Compound & Symmetry & Functional & low-frequency dielectric constant \\
\hline
monoclinic KCu2TaS4 & P2 & r²SCAN+rVV10 & 6.3 \\